Simulation summary

- ScWN3 (space group R3c), interstitial W, in equilibrium with the phases into which the crystal would decompose: r2SCAN with HSE06 band edges (remark: further charges may be stable) formation energy with Fermi level in mid gap -1.61 eV
- BaNbSbO6 (space group P-31c), Ti on Nb's site, in the growth that favours it most: r2SCAN with HSE06 band edges formation energy with Fermi level in mid gap 0.86 eV
- tetragonal NbO(AsO₄) (space group P4/n, no. 85), W replacing Nb (WNb), in the growth that favours it most: r2SCAN with HSE06 band edges (remark: further charges may be stable) formation energy with Fermi level in mid gap -0.28 eV
- PdGeSeS2 (space group C2/m), Gd on Pd's site, in the growth that favours it most: r2SCAN+rVV10 with HSE06 band edges formation energy with Fermi level in mid gap 1.55 eV
- cubic In₇GeIrO₈ (space group F-43m, no. 216), Cl replacing O (ClO), site 16e at 0.88 0.88 0.88, in the growth that favours it most: r2SCAN with HSE06 band edges (remark: further charges may be stable) formation energy with Fermi level in mid gap 0.27 eV
- tetragonal VO(PO₄) (space group P4/n, no. 85), W replacing vanadium (W_V), in the growth that favours it most: r2SCAN+rVV10 with HSE06 band edges (remark: further charges may be stable) formation energy with Fermi level in mid gap -0.43 eV
- TeSe2 (space group R-3m), Te vacancy, in the growth that favours it most: r2SCAN+rVV10 with HSE06 band edges (remark: further charges may be stable) formation energy with Fermi level in mid gap 1.22 eV
- Ba3Bi2(PO4)4 (space group C2/c), Bi on Ba's site, site 4e at 0 0.05 0.25, in the growth that favours it most: r2SCAN with HSE06 band edges formation energy with Fermi level in mid gap 0.07 eV
- tetragonal Hf₃SiO₈ (space group I-42m, no. 121), Nb replacing Hf (NbHf), site 4d at 0 0.5 0.25, in the growth that favours it most: r2SCAN with HSE06 band edges formation energy with Fermi level in mid gap -0.44 eV
- orthorhombic Ba₂Nb₂O₇ (space group Cmc2₁, no. 36), C replacing O (CO), site 4a at 0 0.4 0.28, in the growth that favours it most: r2SCAN with HSE06 band edges (remark: further charges may be stable) formation energy with Fermi level in mid gap 2.60 eV
- fergusonite LuNbO₄, Nb-on-Lu antisite (NbLu), in the growth that favours it most: r2SCAN with HSE06 band edges (remark: further charges may be stable) formation energy with Fermi level in mid gap -1.10 eV
- monoclinic La₅O₂NS₄ (space group C2/m, no. 12), S-on-O antisite (SO), site 4i at 0.5 0 0.09, in the growth that favours it most: r2SCAN with HSE06 band edges (remark: further charges may be stable) formation energy with Fermi level in mid gap 1.01 eV
- BaTiO3 (space group Amm2), interstitial H, in the growth that favours it most: r2SCAN with HSE06 band edges (remark: further charges may be stable; By its imaginary polar vibration the perfect crystal would distort at 0 K, and these numbers are for the undistorted form) formation energy with Fermi level in mid gap 0.38 eV
- cubic Mg₆GeO₈ (space group Fm-3m, no. 225), Al replacing Ge (AlGe), in the growth that favours it most: r2SCAN with HSE06 band edges (remark: further charges may be stable) formation energy with Fermi level in mid gap 0.28 eV
- CuNbO$_{3}$ (space group P2$_{1}$/c), Ho dopant on a Cu site, in the growth that favours it most: r2SCAN with HSE06 band edges (remark: further charges may be stable) formation energy with Fermi level in mid gap 1.20 eV
- orthorhombic SrBi₂Nb₂O₉, O monovacancy (VO), site 4a at 0 0.3 0.46, in the growth that favours it most: r2SCAN with HSE06 band edges (remark: further charges may be stable) formation energy with Fermi level in mid gap -0.43 eV
- CuMgVO4 (space group Cmcm), V on Mg's site, in the growth that favours it most: r2SCAN with HSE06 band edges (remark: further charges may be stable) formation energy with Fermi level in mid gap 1.23 eV
- monoclinic Pb₅Zr₄TiO₁₅ (space group Cm, no. 8), Pb-on-Zr antisite (PbZr), site 2a at 0.45 0 0.11, in the growth that favours it most: r2SCAN with HSE06 band edges formation energy with Fermi level in mid gap 0.76 eV
- rhombohedral ZnInGaO₄ (space group R3m, no. 160), Ba replacing Zn (BaZn), in the growth that favours it most: r2SCAN with HSE06 band edges formation energy with Fermi level in mid gap 2.54 eV
- defect chalcopyrite ZnGa₂Se₄, Ga self-interstitial (Gaᵢ), in the growth that favours it most: r2SCAN with HSE06 band edges (remark: further charges may be stable) formation energy with Fermi level in mid gap 1.43 eV
- Ba6SnNb4O18 (space group R-3m), La on Ba's site, site 6c at 0 0 0.09, in the growth that favours it most: r2SCAN with HSE06 band edges (remark: further charges may be stable) formation energy with Fermi level in mid gap -0.53 eV
- Ca3Al3NbSi2O14 (space group P321), Ti on Al's site, in the growth that favours it most: r2SCAN with HSE06 band edges formation energy with Fermi level in mid gap -0.87 eV
- monoclinic HfO₂, Er replacing Hf (ErHf), in the growth that favours it most: r2SCAN with HSE06 band edges formation energy with Fermi level in mid gap -0.29 eV
- monoclinic Li₃NbO₄ (space group P2/c, no. 13), F replacing O (FO), site 4g at 0.26 0.14 0.02, in the growth that favours it most: r2SCAN with HSE06 band edges formation energy with Fermi level in mid gap -0.48 eV
- HgZn3Se4 (space group Pmn21), interstitial Zn, in the growth that favours it most: r2SCAN+rVV10 with HSE06 band edges (remark: further charges may be stable) formation energy with Fermi level in mid gap 2.21 eV
- trigonal Cu₂ScInO₄ (space group P-3m1, no. 164), Mg replacing In (MgIn), in the growth that favours it most: r2SCAN with HSE06 band edges (remark: further charges may be stable) formation energy with Fermi level in mid gap 0.06 eV
- rhombohedral MgCdO₂ (space group R3m, no. 160), Cl replacing O (ClO), site 3a at 0 0 0.37, in the growth that favours it most: r2SCAN with HSE06 band edges (remark: further charges may be stable) formation energy with Fermi level in mid gap -0.13 eV
- rhombohedral SnGe₇Te₈ (space group R3m, no. 160), Te-on-Sn antisite (TeSn), in the growth that favours it most: r2SCAN+rVV10 with HSE06 band edges formation energy with Fermi level in mid gap 0.81 eV
- Bi6Ti3TeO18 (space group P1), Nb on Ti's site, site 1a at 0.36 0.04 0.78, in the growth that favours it most: r2SCAN with HSE06 band edges (remark: further charges may be stable) formation energy with Fermi level in mid gap -0.07 eV
- HfZrO₄ (space group P2₁, no. 4), Zr monovacancy (VZr), in the growth that favours it most: r2SCAN with HSE06 band edges formation energy with Fermi level in mid gap 2.03 eV
- Ba2ZrTiO6 (space group Fm-3m), interstitial H, in the growth that favours it most: r2SCAN with HSE06 band edges (remark: further charges may be stable) formation energy with Fermi level in mid gap 0.47 eV
- Bi12GeO20 (space group I23), V on Ge's site, in the growth that favours it most: r2SCAN with HSE06 band edges (remark: further charges may be stable) formation energy with Fermi level in mid gap -1.14 eV